First-principles data

| crystal | system | method | remark | result |
|---|---|---|---|---|
| beta-trisilicon tetranitride | point defect Mg_Si, charge 0, spin 1, about Cs symmetry, nucleus: N with 2 Si at 1.73 Å and 1 Mg at 2.02 Å, 3.09 Å from the atom with the most spin | HSE06 | - | isotropic ¹⁴N hyperfine coupling a 10.5 MHz; axial ¹⁴N hyperfine coupling b (A∥ = a + 2b) 16.8 MHz; quadrupole coupling eQVzz/h of ¹⁴N 4.48 MHz; field-gradient asymmetry η 0.70; net spin on the atom (in its Voronoi cell) 0.708 electrons; net s spin on the atom (in its PAW sphere) 0.016 electrons |
| 4H-carborundum | point defect Te_C, 4H polytype, quasi-cubic (k) C site, charge +2, no free-carrier scattering, 1e20 defects/cm³ | HSE06 (partly with r2SCAN force constants) + T-matrix and Boltzmann transport | the same calculation in r2SCAN missed its lab check on dopants that give free carriers; the defect's scattering is probably a little low; from a small supercell, whose images affect the defect strongly | lattice thermal conductivity at 300 K (perpendicular to c) 151 W/(m K); lattice thermal conductivity at 300 K (along c) 133 W/(m K) |
| InP (F-43m) with Cd replacing 3.7% of the In atoms (7.3×10²⁰ cm⁻³) | periodic array of neutral dopants, at the undoped r2SCAN+rVV10 lattice, no spin-orbit coupling | TASK on r2SCAN geometries | not checked against measurements | band velocity relative to the undoped band's (corrected for the array's band folding, at the Fermi surface) 0.98; spectral weight kept by the unfolded band (at the Fermi surface) 92 %; share of the band on Cd (at the Fermi surface) 3.6 %; share of the band on the replaced atom before doping (at the Fermi surface) 0.9 % |
| 2H-aluminium nitride | H_i–H_i center, charge -1, spin 1/2, about C3v symmetry, nucleus: H with 3 Al at 2.00 to 2.01 Å, 3 N at 2.14 Å and 1 H at 2.22 Å, part of the defect and with the most spin | PBEsol on HSE06 geometries | this charge is never the stable one | isotropic ¹H hyperfine coupling a 907 MHz; axial ¹H hyperfine coupling b (A∥ = a + 2b) 1.44 MHz; net spin on the atom (in its Voronoi cell) 0.443 electrons |
| Ru(0001) with 6.0 Cl/nm² on the terrace | etch step *RuOCl2 + *Cl → RuOCl3(g) (the Ru is an adatom, and takes Cl from the terrace), 1.01 nm² cell | RPBE//r2SCAN+rVV10 | not checked against measurements; a structure isn't fully relaxed; its electronic state is in doubt | activation barrier 0.16 eV; reverse barrier (from the adsorbed products) 0.02 eV |
| adsorbed Nb(CH3)3Cl2 on Si-terminated NbSi2(10-12) | - | rev-vdW-DF2 | this method missed its lab check on binding energies | harmonic free energy of adsorption at 10 Pa (200 °C) 0.02 eV; harmonic free energy of adsorption at 10 Pa (300 °C) 0.37 eV; harmonic free energy of adsorption at 10 Pa (400 °C) 0.72 eV |
| clean Si(001)-2x1, one P in the nearest non-bonded like site of the top layer | reaction SiH3CH3(g) → SiH2CH3* + H* (dissociative adsorption) at the two atoms of one dimer (bare Si and bare Si), 2.36 nm² cell | HSE06-D3(BJ)//r2SCAN+rVV10 | r2SCAN+rVV10 missed its lab check on barriers | activation barrier (from the adsorbed state) 0.36 eV; transition-state energy (relative to the separated reactants) -0.39 eV; reverse barrier 2.09 eV; overall barrier (largest rise from any state to a later one) 0.36 eV |
| gaseous Si(iPr)F3⁺ | doublet, cation of: trifluoro(isopropyl)silane | ωB97X-D3(BJ) | - | zero-point energy 2.738 eV |
| Pd_Si defect in the first atomic layer of Si-terminated t-MoSi2(112) | - | RPBE on rescaled rev-vdW-DF2 geometries | the same calculation in rev-vdW-DF2 missed its lab check on pure metals; metastable, as the impurity lies lower away from the site | substitution energy (Pd taken from solid Pd, Si returned to solid Si) 0.14 eV; segregation energy (from the like site 4.4 Å deep, negative if this site is favored) -2.07 eV |
| layered hexagonal AlN co-doped with 16.7 cat% Ca and 8.33 cat% V, held flat | stress-free, one quasi-random Al36Ca8V4N48 cell | r2SCAN+rVV10 | - | volume per cation site 21.55 Å³; c/a ratio 1.258 |
| wurtzite Al0.67Sc0.33N co-doped with Mg (4.17% of cation sites) and Ti (4.17% of cation sites) | stress-free, one quasi-random Al28Sc16Ti2Mg2N48 cell | r2SCAN+rVV10 | not checked against measurements | lattice constant a 3.286 Å; lattice constant c 4.985 Å |
| amorphous TiO2 (4.1 OH/nm²) after the reaction Ru(dmbd)(CO)3 → Ru(dmbd)(CO)2* + CO | reaction Ru(dmbd)(CO)2* + H2 → RuH(CO)2(dmbd·H)* (and then RuC8H12O2 leaves to the gas), 1.46 nm² cell | HSE06-D3(BJ)//r2SCAN+rVV10 | not checked against measurements; one patch of a glass that a learned potential made | reaction energy (from the separated reactants to the adsorbed products) -0.61 eV; reaction energy (from the separated reactants to the separated products) 0.45 eV; desorption energy of the gaseous product 1.05 eV |
| NH3 adsorbed on hydroxylated rutile SnO2(110), with 4.7 terminal OH and 4.7 bridging OH per nm² | coverage 0.78 per nm², intact | r2SCAN+rVV10 | at best metastable, as a reacted form is lower in r2SCAN+rVV10 | shortest hydrogen bond (O-H···N, from the surface's H to the acceptor) 1.70 Å; largest change in N-H bond length on adsorption 0.005 Å |
| adsorbate-free Si(001)-(2×1) | reaction SiH3Cl(g) → SiH2Cl* + H* (dissociative adsorption; SiH2Cl goes to the Ge atom and H to the Si atom) at the two atoms of one dimer (bare Si and bare Ge), 2.36 nm² cell | transition-state theory on r2SCAN+rVV10 | this method missed its lab check on barriers | log10 of the rate constant of crossing the barrier in s⁻¹ (from the adsorbed state, 800 °C) 11.1; log10 of the rate constant of crossing the barrier in s⁻¹ (from the adsorbed state, 1000 °C) 11.3 |
| I-covered Al(111) at a coverage of 10.9 I atoms/nm², starting from the clean surface | reaction 1/2 I2(g) → I(surface), 0.83 nm² cell | rev-vdW-DF2//r2SCAN+rVV10 | r2SCAN+rVV10 missed its lab check; a rebuilt layer, which a real surface needn't reach | mean reaction energy (from zero up to this coverage) -1.18 eV; mean reaction energy (from 7.3 per nm² up to this coverage) -0.91 eV |
| a C dangling bond (backed by three Si) near the interface of SiO2 on the polar faces of 4H-SiC | 0.8 Å into the 4H-SiC from interface 2, the C face, (000-1), of 4H-SiC against SiO2, total charge +1, reaction: among the atoms of C-H + H in a bond of the channel, a step that breaks C-H and Si-H and forms C-H and C-Si | r2SCAN | one path at one site in one model; a more direct path may be much lower; the reactants have a lower arrangement; the same calculation in HSE06 missed its lab check | forward barrier 0.65 eV |
| MeSO3H adsorbed on amorphous SiO2 with 4.1 F per nm² | coverage 0.69 per nm², intact | rev-vdW-DF2//r2SCAN+rVV10 | not checked against measurements; one small patch, and a learned potential made the glass; the surface is metastable, as it has a lower form | adsorption energy (negative if bound) -0.60 eV |
| an O vacancy near the interface of amorphous Al2O3 on β-Ga2O3(-201) | 3.3 Å into the β-Ga2O3 from interface 1, total charge 0, reaction: the O vacancy + H2 → 2 H on its cations | r2SCAN+rVV10 | one path at one site in one model; not checked against measurements | energy of the final state relative to the neutral site alone and H2 in the gas 0.51 eV |
| H2O/chlorinated m-HfO2(-111) with 2.3 terminal + 6.9 bridging Cl nm⁻² | coverage 0.76 per nm², intact | RPA@PBEsol//r2SCAN+rVV10 | not checked against measurements | adsorption energy (negative if bound) -0.29 eV |
| gas-phase dissociative ionization e⁻ + AsMe2Ph → AsMePh⁺ + CH3 + 2 e⁻ | - | B2GP-PLYP-D3(BJ)//ωB97X-D3(BJ) | not checked against measurements | thermochemical threshold energy at 0 K 9.73 eV |
| reaction of the SiO2 model cluster SiF3-OSiH3 with two molecules of HF in water that breaks the Si–O bond | 3 further explicit waters, etchant at 1 mol/L, its parts already together, associative path | LC-ωPBE-D3(BJ)/SMD//B3LYP-D4 | this method missed its lab check | Gibbs energy barrier at 25 °C (largest rise from the reactants or any minimum reached first) 31.7 kJ/mol; log10 of the Eyring rate per bond in s⁻¹ (25 °C, 1 mol/L of preassociated etchant) 7.2 |
| wurtzite GaN alloyed with Y at 25% of the cation sites | stress-free, one quasi-random Ga36Y12N48 cell | HSE06 | not checked against measurements | longitudinal sound speed along c at open circuit 6.86 km/s |
| gaseous Ir(NH2)⁺ | quartet, cation of: amidoiridium | r2SCAN-D4//ωB97X-D3(BJ) | the doublet is spin-contaminated, so the true gap may differ much | electronic energy of the doublet relative to the quartet 0.16 eV |
| amorphous indium gallium zinc oxide with an atomic ratio of In:Ga:Zn = 1:3:2 | O atom (bonded to 2 Ga and 1 Zn; 3.02 Å from the defect) at an O vacancy (charge 0; the missing O was bonded to 2 Ga and 1 Zn; nearest metals Ga at 1.6 Å, Ga at 1.7 Å, Zn at 1.8 Å, Ga at 3.7 Å and Zn at 3.9 Å) | HSE06 on r2SCAN geometries | such values missed their lab check; a learned potential made the glass | quadrupole coupling C_Q of ¹⁷O 5.31 MHz |
| gaseous BMe3(PH3) | name: trimethyl(phosphine)boron | r2SCAN-D4//ωB97X-D3(BJ) | not checked against measurements; the ion is at best metastable | anion vertical detachment energy (the anion is in loosely held pieces) 2.15 eV |
| 4-layer stack of BN in Ab Bc Ca Ab stacking | sites lettered from the bottom, anions in capitals | rev-vdW-DF2 | not checked against measurements | lattice constant (fixed at the lone layer's) 2.509 Å; interlayer binding energy (per interface) 21.12 meV/Å²; electrostatic potential step (vacuum above minus below) 415.7 mV; out-of-plane 2D polarization (positive upward) 3.681 pC/m |
| a-InGaZnO4 (low density, 5.24 g/cc) | 24 In atoms, defect-free, quenched sample 8 | r2SCAN | such values missed their lab check, which had only other elements; a learned potential made the glass | mean size of the quadrupole coupling C_Q of ¹¹⁵In (over all) 216 MHz; mean size of the quadrupole coupling C_Q of ¹¹⁵In (over the 15 bonded to 5 O) 218 MHz; mean size of the quadrupole coupling C_Q of ¹¹⁵In (over the 7 bonded to 6 O) 208 MHz |
| interstitial Rh solute atom in hydrogen-containing amorphous silicon nitride (SiN:H, 20% H) | charge +3, Fermi level at mid-gap, mean over cells' lowest sites | HSE06 on r2SCAN geometries | not checked against measurements; the glass is a bond-switching model; the glass settled further in some cells; the guest binds to a flaw of the glass in some cells | solution energy (against a free Rh atom) 1.30 eV |
| T-phase (P42/nmc) ZrO2 (110) film with 6 layers of metal ions and vacuum on both sides | indexed on a 3.6 × 3.6 × 5.2 Å cell, bare | r2SCAN+rVV10 | not checked against measurements; it may have no barrier to the lower form; only metastable | effective coordination number in cation layer 1 (counted from the surface, mean of both faces) 4.9; effective coordination number in cation layer 2 (counted from the surface, mean of both faces) 6.3; effective coordination number in cation layer 3 (counted from the surface, mean of both faces) 6.5 |
| B replacing Si at the Σ3 (112)[1-10] symmetrical tilt grain boundary in C1 CoSi2 | one solute atom per 1.04 nm² | RPBE | not checked against measurements | segregation energy from a substitutional site in bulk CoSi2 (negative if bound) (most stable site) -0.73 eV |
| 3-atom Ti cluster on bare TiN(111), ending in Ti | lowest form found, unreacted with the surface | r2SCAN+rVV10 | this method missed its lab check; the program warned about an electronic state; the slab's magnetism may be an artefact | energy to detach one atom as an isolated adatom 0.49 eV |
| ligand-exchange pathway from SiHCl3 + SiH2I2 to SiHCl2I + SiH2ClI in the gas phase | - | CCSD(T)//ωB97X-D3(BJ) | not checked against measurements | reaction enthalpy at 298 K 6.7 kJ/mol |